{"compound": "Pm-3m FeRh(110) on F-43m GaSb(110)", "method": "r²SCAN+rVV10 with HSE06 band edges", "remark": "this method failed a lab check: a barrier's change between two metals on one substrate", "electron injection barrier [eV]": 0.36, "hole injection barrier [eV]": 0.25}
{"compound": "1L PtTe2/Co(0001) interface", "method": "r²SCAN+rVV10 with HSE06 band edges", "remark": "this method failed a lab check: a barrier's change between two contacts, against spectra", "electron injection barrier [eV]": 0.917, "hole injection barrier [eV]": -0.266}
{"compound": "Sn(100)/Mg2SiO4(100) interface", "method": "r²SCAN+rVV10 with HSE06 band edges", "electron injection barrier [eV]": 3.55}
{"compound": "a-Ge0.5Ta0.5O1.93N0.21/GaN stack", "method": "r²SCAN with hybrid band edges", "remark": "a learned potential made the glass; this method failed a lab check: barrier for electrons", "conduction band offset (CBO, Ge0.5Ta0.5O1.93N0.21 relative to GaN) [eV]": 1.265}
{"compound": "MgTiO3(01-12) contacted by PrHg(110)", "method": "r²SCAN+rVV10 with HSE06 band edges", "remark": "this method failed a lab check: a barrier's change between two metals on one substrate; 4f levels left out", "electron injection barrier [eV]": 0.64, "hole injection barrier [eV]": 4.63}
{"compound": "InSe(0001) (P-6m2) contacted by NdGa2(0001)", "method": "r²SCAN+rVV10 with HSE06 band edges", "remark": "this method failed a lab check: a barrier's change between two metals on one substrate; 4f levels left out", "electron injection barrier [eV]": 0.60, "hole injection barrier [eV]": 0.50}
{"compound": "NbCo2 contact to c-BN(001)", "method": "r²SCAN with HSE06 band edges", "remark": "this method failed its lab check", "electron injection barrier [eV]": 3.56, "hole injection barrier [eV]": 2.22}
{"compound": "Ga-doped CoSi2/Si(001) interface, 7-fold model (Ga on Si site)", "system": "1.69×10¹⁴/cm²", "method": "DFT-HSE06", "remark": "another sort of site lies lower; a nearly equal site gives another shift; an idealized interface; the same calculation in r2SCAN failed its lab check", "n-type SBH [eV]": 0.91, "valence-band Schottky barrier [eV]": 0.24}
{"compound": "Ti3Cu4 contact to diamond(110)", "method": "r²SCAN with HSE06 band edges", "remark": "this method failed its lab check", "electron injection barrier [eV]": 4.37, "hole injection barrier [eV]": 0.92}
{"compound": "HfAl3 contact to AlN(0001)", "method": "r²SCAN with HSE06 band edges", "remark": "this method failed its lab check", "electron injection barrier [eV]": 2.94, "hole injection barrier [eV]": 2.67}
{"compound": "Ni2B contact to ZnSe(001)", "method": "r²SCAN with HSE06 band edges", "remark": "this method failed its lab check", "electron injection barrier [eV]": 1.38, "hole injection barrier [eV]": 0.91}
{"compound": "NbSi2 contact to InAlAs2(001)", "method": "r²SCAN with HSE06 band edges", "remark": "this method failed a lab check: a barrier's change between two contacts on one III–V crystal; this method failed a lab check: a barrier's change between two nitrides or other such compounds on Si or Ge", "electron injection barrier [eV]": 0.53, "hole injection barrier [eV]": 0.83}
{"compound": "NbGa3 contact to 6H-SiC(000-1)", "method": "r²SCAN with HSE06 band edges", "remark": "this method failed its lab check", "electron injection barrier [eV]": 1.67, "hole injection barrier [eV]": 1.23}
{"compound": "ScRu contact to SiGe(110)", "method": "r²SCAN with HSE06 band edges", "remark": "this method failed its lab check", "electron injection barrier [eV]": 0.50, "hole injection barrier [eV]": 0.53}
{"compound": "C49-TiSi2 contact to Si(001), with interfacial Pd", "method": "r²SCAN with HSE06 band edges", "remark": "this method failed its lab check", "electron injection barrier [eV]": 0.92, "hole injection barrier [eV]": 0.20}
{"compound": "RuAl(110)/MgAl2O4(001) interface", "method": "r²SCAN+rVV10 with HSE06 band edges", "electron injection barrier [eV]": 3.11}
{"compound": "PtSi contact to Si(111), with interfacial La", "method": "r²SCAN with HSE06 band edges", "remark": "this method failed its lab check", "electron injection barrier [eV]": 0.54, "hole injection barrier [eV]": 0.58}
{"compound": "Mg2Si(111) contacted by NbGa3(001)", "method": "r²SCAN+rVV10 with HSE06 band edges", "remark": "this method failed a lab check: a barrier's change between two metals on one substrate", "electron injection barrier [eV]": -0.03, "hole injection barrier [eV]": 0.57}
{"compound": "CaF2(111) contacted by Nb5B6(010)", "method": "r²SCAN+rVV10 with HSE06 band edges", "remark": "this method failed a lab check: a barrier's change between two metals on one substrate", "electron injection barrier [eV]": 1.95, "hole injection barrier [eV]": 7.54}
{"compound": "1L ZrSe2/Ru(10-10) interface", "method": "r²SCAN+rVV10 with HSE06 band edges", "remark": "the sheet didn't stay whole; this method failed a lab check: a barrier's change between two contacts, against spectra", "electron injection barrier [eV]": 0.465, "hole injection barrier [eV]": 0.577}
{"compound": "1L h-BN/Nb2CS2 interface", "method": "r²SCAN+rVV10 with HSE06 band edges", "electron injection barrier [eV]": 4.577, "hole injection barrier [eV]": 1.044}
{"compound": "PdIn contact to GaAs(110)", "method": "r²SCAN with HSE06 band edges", "remark": "this method failed a lab check: a barrier's change between two contacts on one III–V crystal; this method failed a lab check: a barrier's change between two nitrides or other such compounds on Si or Ge", "electron injection barrier [eV]": 0.71, "hole injection barrier [eV]": 0.51}
{"compound": "SiB3(010) contacted by Sn(110)", "method": "r²SCAN+rVV10 with HSE06 band edges", "remark": "this method failed a lab check: a barrier's change between two metals on one substrate", "electron injection barrier [eV]": 1.38, "hole injection barrier [eV]": 0.81}
{"compound": "CaGe on β-Ga2O3(010)", "method": "r²SCAN with HSE06 band edges", "remark": "this method failed its lab check", "electron injection barrier [eV]": -0.06, "hole injection barrier [eV]": 4.25}